Simulation summary

Within GFN1-xTB (tight binding), 4H-Ag [P63/mmc, no. 194] is found to have a softest optical mode frequency at q = 0 (negative if unstable) of 46.25 1/cm.
Within PET-OMAD-S (machine-learned potential), Zn3PI3 [Pm, no. 6] is found to have a softest optical mode frequency at q = 0 (negative if unstable) of 34.59 1/cm.
Ag4SrP2 [R-3m, no. 166] was studied in r²SCAN, where its softest optical mode frequency at q = 0 (negative if unstable) equals 37.38 1/cm.
Within r²SCAN, CaSiTeO6 [P-6c2] (+4.5% uniaxial strain along [0001]) is found to have a softest optical mode frequency at q = 0 (negative if unstable) of 54.98 1/cm, a mean high-frequency relative permittivity of 3.142, a directionally averaged long-wavelength refractive index of 1.773 and a refractive index difference ne − no of -0.136.
Within PBEsol, ordered Ge0.25Si0.75 [P-6m2, no. 187] (lattice fixed to that of SnSi3) is found to have a softest optical mode frequency at q = 0 (negative if unstable) of 71.33 1/cm.
Within PET-OMat-S+D3(BJ) (machine-learned potential), SnAg2BaS2Se2 [C2, no. 5] ((001) in-plane biaxial strain of -2%) is found to have a softest optical mode frequency at q = 0 (negative if unstable) of 40.04 1/cm.
Within r²SCAN, RbIF [I4/mmm, no. 139] is found to have a softest optical mode frequency at q = 0 (negative if unstable) of 36.49 1/cm.
tetragonal scheelite VBiO4 was studied in LDA, where its softest optical mode frequency at q = 0 (negative if unstable) equals 75.32 1/cm.
Au2Nb [P6/mmm, no. 191] (at 8 GPa) was studied in r²SCAN, where its softest optical mode frequency at q = 0 (negative if unstable) equals 59.29 1/cm.
Sr4AsI5 [C2/m, no. 12] was studied in r²SCAN, where its softest optical mode frequency at q = 0 (negative if unstable) equals 28.85 1/cm.
Y2Cl3I3 [P-6] was studied in PBEsol, where its softest optical mode frequency at q = 0 (negative if unstable) equals 33.45 1/cm, its mean high-frequency relative permittivity equals 4.936, its directionally averaged long-wavelength refractive index equals 2.222 and its refractive index difference ne − no equals 0.162.
Within SOGGA, ordered In0.25Ga0.75P0.5Sb0.5 [R3m, no. 160] is found to have a softest optical mode frequency at q = 0 (negative if unstable) of 25.88 1/cm.
Within PET-OMAD-S (machine-learned potential), Sb4AlNAs4 [I-4, no. 82] (+0.5% [110] uniaxial strain) (remark: doubtful: the cells may differ in a second way, such as a distortion that only some of them made, so their differences needn't come from the stated change) is found to have a softest optical mode frequency at q = 0 (negative if unstable) of 52.37 1/cm.
Sb2SnSe5 [P1, no. 1] ((001) in-plane biaxial strain of -0.8%) was studied in r²SCAN+D3(BJ), where its softest optical mode frequency at q = 0 (negative if unstable) equals 36.94 1/cm.
Zn4Hg2S3Se3 [P3m1, no. 156] (-1% [0001] uniaxial strain) was studied in HSE06, where its softest optical mode frequency at q = 0 (negative if unstable) equals 22.89 1/cm.
PbSnSr2Si [Pm, no. 6] ((010) in-plane biaxial strain of +2.4%) was studied in PBEsol, where its softest optical mode frequency at q = 0 (negative if unstable) equals 50.20 1/cm.
ordered Cd0.2Hg0.4Zn0.4Se [I-4m2, no. 119] ((001) in-plane biaxial strain of +2%) was studied in Stillinger-Weber (force field), where its softest optical mode frequency at q = 0 (negative if unstable) equals 40.36 1/cm.
Al7Ag [Cmmm, no. 65] was studied in PET-OMAD-S (machine-learned potential), where its softest optical mode frequency at q = 0 (negative if unstable) equals 80.12 1/cm.
Within PBEsol, RuYSi [P4/nmm, no. 129] is found to have a softest optical mode frequency at q = 0 (negative if unstable) of 130.8 1/cm.
Within PBEsol, Pb2ClF5 [I4mm] is found to have a softest optical mode frequency at q = 0 (negative if unstable) of -41.13 1/cm.
Within PBEsol, ScAcNa2Se4 [P2/m, no. 10] is found to have a softest optical mode frequency at q = 0 (negative if unstable) of 53.24 1/cm, a mean high-frequency relative permittivity of 6.561 and a directionally averaged long-wavelength refractive index of 2.561.
Zn2GaAl [C2/m] was studied in MACE-MPA-0 (machine-learned potential) (remark: doubtful: it relaxed to a cell whose proportions differ from the given one's by over 8%), where its softest optical mode frequency at q = 0 (negative if unstable) equals 56.36 1/cm.
Ga4BP4Sb [R3m, no. 160] was studied in r²SCAN, where its softest optical mode frequency at q = 0 (negative if unstable) equals 43.78 1/cm.
CoZrGe2Si2 [R3m, no. 160] was studied in SevenNet-l3i5 (machine-learned potential), where its softest optical mode frequency at q = 0 (negative if unstable) equals 106.7 1/cm.